Simulation summary

Crystal & Space group & System & Theory & Remark & Result \\
\hline
(100) HfRhPtIn surface & I$\bar{4}$m2, No. 119 & 6.3 Å film & LDA & - & calculated band gap 0.00 eV \\
Na3Ca3Sb2Bi & P-62m & - & r2SCAN & - & CBM effective mass 0.19 m_e \\
Lu$_{2}$Si$_{2}$O$_{7}$ (lutetium pyrosilicate) & P4$_{3}$2$_{1}$2, No. 96 & - & PBEsol & - & ε$_{s}$ 10.0 \\
KCr$_{5}$S$_{8}$ & C2/m, No. 12 & neutral potassium self-interstitial (K$_{\mathrm{i}}$), 28-atom cell & LDA & not the ground state; doubtful: the moment doesn't fit the electron count, so bands are partly filled on this k-mesh & calculated energy separation between the highest filled and lowest empty states 0.000 eV \\
KMnSb & P4/nmm & (100) surface, 9.1 Å film & r2SCAN & not the ground state; doubtful: it includes the strain energy of another functional's geometry & surface energy per unit area 0.54 J/m^2 \\
NbW$_{3}$Se$_{5}$Te$_{3}$ & P3m1, No. 156 & neutral lithium interstitial (Li$_{\mathrm{i}}$), 36-atom cell & rVV10 & doubtful: the cell isn't fully relaxed & near-Fermi-level density of states (DOS, window half-width ≈ 0.4 eV) 0.373 states/eV per atom \\
(110) monoclinic lanthanum niobate surface & - & 14.6 Å film & HSE06 & - & IP 6.19 eV \\
NaTi$_{7}$Al$_{4}$N$_{4}$ & Pm, No. 6 & close pair & r2SCAN & doubtful & pair binding energy (negative = bound) -0.213 eV \\
SiS2 & P21/c & - & r2SCAN+D3(BJ) & - & cell length a 6.193 Å; b lattice parameter 7.800 Å; unit-cell edge length c 5.842 Å \\
(0001) BaAu$_{3}$Bi$_{3}$ surface & P6$_{3}$/m, No. 176 & 7.2 Å film & r2SCAN & - & electron affinity 3.64 eV \\
ScHf$_{2}$Rh$_{4}$Zn & R$\bar{3}$m, No. 166 & - & MACE-MPA-0 (machine-learned potential) & doubtful: the cell is unstable against strain in DFT & C$_{44}$ 33.51 GPa; Poisson's ratio (Hill) 0.385; longitudinal acoustic velocity (polycrystalline average) 4.449 km/s; aggregate shear-wave velocity V$_{S}$ 1.921 km/s; Debye temperature (elastic) 255.5 K \\
Ta$_{2}$W$_{3}$Mo$_{2}$ & C2/m, No. 12 & neutral tungsten vacancy (V$_{\mathrm{W}}$) (next to 2 Mo, 4 Ta and 2 W), 28-atom cell, from the pure elements & r2SCAN+SOC & doubtful: it includes the strain energy of another functional's geometry & formation enthalpy 3.72 eV \\
Hf$_{2}$ZrTaS$_{8}$ & P2/m, No. 10 & - & r2SCAN & - & near-Fermi-level density of states (DOS, window half-width ≈ 0.4 eV) 0.271 states/eV per atom \\
η-carbide Nb$_{3}$Cr$_{3}$C & - & - & r2SCAN & - & cell length a 11.50 Å \\
(001) wolframite-type indium vanadate surface & P2/c, No. 13 & 4.9 Å film & PBEsol & - & calculated band gap 2.62 eV \\
PtAu$_{3}$ & Pmm2, No. 25 & neutral carbon interstitial (C$_{\mathrm{i}}$), 32-atom cell, Pt-rich & r2SCAN & - & formation enthalpy 2.56 eV \\
half-Heusler NbIrGe & F$\bar{4}$3m, No. 216 & neutral lithium interstitial (Li$_{\mathrm{i}}$), 24-atom cell & r2SCAN & doubtful & net magnetic moment of the simulation cell (spin only) 0.000 Bohr magnetons; max. atomic spin moment m$_{s}$ 0.000 Bohr magnetons \\
Ag2Pd3Sn & C2/m & (010) surface, 4.2 Å film & PET-OMAD-S (machine-learned potential) & - & surface energy per unit area 1.31 J/m^2 \\
PdTe2 & P-3m1 & Cl substituting for Te, 1 in 36 & HSE06 & - & near-Fermi-level density of states (DOS, window half-width ≈ 0.4 eV) 0.388 states/eV per atom \\
(001) Mg$_{4}$Y$_{3}$Cu$_{2}$ surface & C2/m, No. 12 & 7.6 Å film & MS1 & doubtful & near-Fermi-level density of states (DOS, window half-width ≈ 0.2 eV) 0.722 states/eV per atom \\
SrMgZnAuGa2 & C2/m & - & MACE-MPA-0 (machine-learned potential) & - & G$_{VRH}$ 27.23 GPa; Young's modulus E in the Hill approximation 69.58 GPa; highest zone-center phonon frequency of the computed cell 203.2 1/cm; excess enthalpy over a mechanical mixture of P$\bar{3}$m1 SrMgZn$_{2}$Ga$_{2}$ and P$\bar{3}$m1 SrMgAu$_{2}$Ga$_{2}$ -2.580 meV/atom; Poisson's ratio (Hill) 0.278; longitudinal acoustic velocity (polycrystalline average) 3.664 km/s \\
(10$\bar{1}$0) rhombohedral sodium azide surface & - & 10.5 Å film & PBEsol & - & calculated lowest direct band-gap energy E$_{dir}$ 1.665 eV \\
cubic aluminum antimonide & - & lithium at the aluminum position (Li$_{\mathrm{Al}}$), 1 in 27 & r2SCAN & doubtful & ΔE$_{sub}$ 1.14 eV \\
NbSe$_{2}$ (niobium diselenide) & P6$_{3}$/mmc, No. 194 & ruthenium at the niobium position (Ru$_{\mathrm{Nb}}$) (site 2 of 2), 1 in 16 & rev-vdW-DF2 & - & near-Fermi-level density of states (DOS, window half-width ≈ 0.4 eV) 0.513 states/eV per atom \\
TaNb$_{6}$MoC$_{4}$ & P3m1, No. 156 & neutral tantalum-on-molybdenum antisite defect (Ta$_{\mathrm{Mo}}$), 48-atom cell & PBEsol & - & near-Fermi-level density of states (DOS, window half-width ≈ 0.4 eV) 0.466 states/eV per atom \\
Y2ScN3 & P-3m1 & (11-20) surface, 6.7 Å film & r2SCAN+SOC & - & electron affinity 1.65 eV \\
Y$_{3}$Cu$_{3}$AlIn$_{2}$ & Amm2, No. 38 & - & mBEEF & doubtful: it includes the strain energy of another functional's geometry & formation energy per atom -0.54 eV per atom \\
Al$_{2}$O$_{3}$ (alumina) & P6$_{3}$/mmc, No. 194 & neutral aluminum vacancy (V$_{\mathrm{Al}}$) (5-fold site), 40-atom cell, Al-rich & LDA & doubtful: it includes the strain energy of another functional's geometry & formation enthalpy 12.58 eV \\
Hf$_{2}$CoSi$_{2}$ & C2/m, No. 12 & - & PBEsol & - & formation energy per atom -0.92 eV per atom \\
(110) anatase hafnium oxide surface & - & 4.2 Å film & PBEsol & - & surface energy per unit area 2.02 J/m^2 \\
Ni$_{5}$Cu$_{3}$In$_{4}$ & P3m1, No. 156 & cadmium at the indium position (Cd$_{\mathrm{In}}$) (next to 3 Cu, 3 In and 8 Ni), 1 in 12 & r2SCAN & - & cell length a 4.253 Å; unit-cell edge length c 10.60 Å; ⟨d⟩ from the doped site to its 14 NNs 2.806 Å; change in cell volume per atom -0.156 % \\
Hf$_{5}$Si$_{3}$ & P6$_{3}$/mcm, No. 193 & titanium at the silicon position (Ti$_{\mathrm{Si}}$), 1 in 12 & PET-MAD-S 1.6 (machine-learned potential) & - & ΔE$_{sub}$ 2.90 eV \\